First-principles data

MoS4V (Pmma), two-dimensional (2D) nanosheet, 3L
functional: optB88-vdW
work function φ: 6.23 eV

zirconium disilicide (Cmcm), (001) slab, slab thickness = 5.5 Å
functional: DFT (PBE)
work function φ: 4.28 eV
observed: ZrSi2 (Cmcm): work function 4.1 eV

GeSc2Te4, As substituting for Te (6-fold site) in a sheet, site fraction 1/16
functional: DFT (PBEsol)
work function φ: 5.70 eV

Sn3Y (Pm-3m), (111) slab, slab thickness = 8.0 Å
functional: DFT-LDA
work function φ: 4.16 eV

MoW, thin (010)-oriented layer, thickness ≈ 9 Å, indexed as {110} in the underlying cubic cell
functional: SCAN
work function φ: 4.80 eV

CoNiPd (P3m1), (11-20) slab, slab thickness = 6.5 Å
functional: r2SCAN meta-GGA
work function φ: 4.46 eV

NiAs-type PtSb (P63/mmc), (10-10) surface, 14.6 Å film
functional: vdW-DF-C09
work function φ: 4.57 eV

HfRu2Sb2Zr (R3m), (11-20) slab, slab thickness = 8.8 Å
functional: DFT (PBE)
work function φ: 3.70 eV

TaRe2 (I4/mmm), (110) surface, 11.1 Å film
functional: DFT (PBEsol)
work function φ: 4.81 eV

AlInN2 (R-3m), (11-20) slab, slab thickness = 4.6 Å
functional: r²SCAN+D4
work function φ: 4.48 eV

CuZn, thin (110)-oriented layer, about 8 Å thick, with silver in place of the outermost copper
functional: DFT-LDA
work function φ: 4.78 eV

orthorhombic Ag3Sn, (100) slab, slab thickness = 12.2 Å
functional: PBE+D3(BJ)
work function φ: 4.42 eV

CoPdGe2 (Pmn21), (100) surface, 10.2 Å film
functional: revPBE
work function φ: 4.38 eV

BiSbTe3, Sn substituting for Sb in a sheet, site fraction 1/4
functional: PBE+rVV10L
work function φ: 4.94 eV

C14 Co2Ta (P63/mmc), (10-10) slab, slab thickness = 4.1 Å
functional: r²SCAN+rVV10
remark: doubtful
work function φ: 4.23 eV

B2CoFe (Pmc21), (010) slab, slab thickness = 11.7 Å
functional: DFT (PBEsol)
work function φ: 4.78 eV

C14 Laves phase NbFe2 (P63/mmc), (10-10) surface, 4.1 Å film
functional: DFT-LDA
work function φ: 4.10 eV

Ga3PSb2 (I-4m2), (100) slab, slab thickness = 6.3 Å
functional: DFT (PBE)
remark: doubtful
work function φ: 4.58 eV

NiGe, (001) film, about 9 Å thick, with Si for the outermost Ge
functional: DFT (PBEsol)
work function φ: 4.45 eV

NbTi (I41/amd), (110) slab, slab thickness = 9.1 Å
functional: DFT (PBEsol)
work function φ: 4.58 eV

AgCsF3 (I4/mcm), (100) slab, slab thickness = 12.6 Å
functional: DFT (PBEsol)
work function φ: 6.22 eV

LaRh2As2 (P4/nmm), (100) surface, 8.7 Å film
functional: DFT (PBE)
work function φ: 3.94 eV

InZrCN (P4/mmm), (110) surface, 9.3 Å film
functional: DFT (PBE)
work function φ: 3.54 eV

CoNiSi2, (010) film, about 12 Å thick (on the ordered crystal's own axes), with Ru for the outermost Co
functional: DFT (PBEsol)
work function φ: 4.33 eV